Computed values

r2SCAN gives tetragonal Co4Ni5H (cobalt nickel hydride) (I4/mmm) a crystal density of 9.01 g/cm^3, an energy relative to the most stable decomposition products of 29 meV per atom, a cohesive energy per atom of 4.44 eV/atom and a DOS at the Fermi level of 0.69 per eV per atom.
r2SCAN gives Ti2BeP (Pmn21) a crystal density of 4.31 g/cm^3, an energy relative to the most stable decomposition products of -20 meV per atom, a cohesive energy per atom of 5.07 eV/atom and a DOS at the Fermi level of 0.51 per eV per atom.
r2SCAN+rVV10 predicts that triclinic Mo3O8Cl2 (P1) has a crystal density of 3.87 g/cm^3, an energy relative to the most stable decomposition products of 34 meV per atom and a cohesive energy per atom of 5.23 eV/atom.
r2SCAN+rVV10 predicts that hexagonal Sr2HgF6 (strontium mercury fluoride) (P-62m) has a crystal density of 6.61 g/cm^3 and a cohesive energy per atom of 4.49 eV/atom.
PBEsol predicts that monoclinic CsBaTa2S6 (cesium barium tantalum sulfide) (Cm) has a crystal density of 5.69 g/cm^3 and a DOS at the Fermi level of 0.07 per eV per atom.
r2SCAN+rVV10 predicts that trigonal LaAgCdAs2 (lanthanum silver cadmium arsenide) (P3m1) has a crystal density of 7.06 g/cm^3, an energy relative to the most stable decomposition products of -14 meV per atom and a cohesive energy per atom of 3.80 eV/atom.
r2SCAN predicts that Ca2Fe(CN)6 (P-31m) has a crystal density of 2.07 g/cm^3, an energy relative to the most stable decomposition products of 140 meV per atom and a cohesive energy per atom of 5.98 eV/atom.
r2SCAN gives K3PrS3 (R-3c) a crystal density of 2.96 g/cm^3.
r2SCAN predicts that double perovskite NaBa2OsO6 has a crystal density of 6.84 g/cm^3, an energy relative to the most stable decomposition products of -91 meV per atom, a cohesive energy per atom of 5.24 eV/atom and a DOS at the Fermi level of 0.38 per eV per atom.
r2SCAN+rVV10 gives tetragonal Tl5S2Br (I4/mcm) a crystal density of 8.45 g/cm^3, an energy relative to the most stable decomposition products of 13 meV per atom and a cohesive energy per atom of 2.97 eV/atom.
r2SCAN gives hexagonal LaRh3B2 (lanthanum rhodium boride) (P6/mmm) a crystal density of 9.52 g/cm^3, an energy relative to the most stable decomposition products of 20 meV per atom, a cohesive energy per atom of 6.16 eV/atom and a DOS at the Fermi level of 0.48 per eV per atom.
PBE gives monoclinic Be4SiB4 (Cc) a crystal density of 2.47 g/cm^3, an energy relative to the most stable decomposition products of 57 meV per atom and a cohesive energy per atom of 4.92 eV/atom.
r2SCAN predicts that orthorhombic Ba2PtH6 (barium platinum hydride) (Cmce) has a crystal density of 5.47 g/cm^3, an energy relative to the most stable decomposition products of 73 meV per atom and a cohesive energy per atom of 3.24 eV/atom.
r2SCAN predicts that ScIr2Si2 (P21/c) has a crystal density of 10.88 g/cm^3, an energy relative to the most stable decomposition products of 53 meV per atom, a cohesive energy per atom of 6.53 eV/atom and a DOS at the Fermi level of 0.15 per eV per atom.
PBE gives LaCo2 (Cmcm) a crystal density of 8.59 g/cm^3, an energy relative to the most stable decomposition products of 64 meV per atom, a cohesive energy per atom of 4.77 eV/atom and a DOS at the Fermi level of 0.90 per eV per atom.
r2SCAN predicts that rhombohedral Ca2ZrTeO6 (R3) has a crystal density of 4.78 g/cm^3 and a cohesive energy per atom of 5.61 eV/atom.
PBE predicts that LaPt3 (Pm-3m) has a crystal density of 15.82 g/cm^3, an energy relative to the most stable decomposition products of 115 meV per atom, a cohesive energy per atom of 6.04 eV/atom and a DOS at the Fermi level of 0.66 per eV per atom.
r2SCAN+rVV10 gives tetragonal cesium tetrafluoroaurate (I4/mcm) a crystal density of 5.49 g/cm^3, an energy relative to the most stable decomposition products of 30 meV per atom and a cohesive energy per atom of 3.32 eV/atom.
r2SCANh gives MoSiN2 (I-42d) (no spin) a crystal density of 5.96 g/cm^3.
r2SCAN+rVV10 predicts that NaAcTe2 (Fm-3m) has a crystal density of 6.58 g/cm^3 and a cohesive energy per atom of 4.01 eV/atom.
r2SCAN predicts that hexagonal Sc3Ni2CuAl3 intermetallic (P-6) has a crystal density of 4.58 g/cm^3, a cohesive energy per atom of 4.61 eV/atom and a DOS at the Fermi level of 0.67 per eV per atom.
r2SCAN gives tetragonal GdIr4B4 (gadolinium iridium boride) (P4_2/n) a crystal density of 13.99 g/cm^3, an energy relative to the most stable decomposition products of -46 meV per atom, a cohesive energy per atom of 6.98 eV/atom and a DOS at the Fermi level of 0.24 per eV per atom.
r2SCAN gives tetragonal potassium azide a crystal density of 2.06 g/cm^3, an energy relative to the most stable decomposition products of -36 meV per atom and a cohesive energy per atom of 4.00 eV/atom. Measurements on it find a density of 2.04 g/cm³ (body-centred tetragonal).
r2SCAN+rVV10 gives Sn2P2S6 (R-3) a crystal density of 3.39 g/cm^3, an energy relative to the most stable decomposition products of 65 meV per atom and a cohesive energy per atom of 3.61 eV/atom. As measured, Sn2P2S6 (monoclinic, second modification) has a density of 3.6 g/cm³.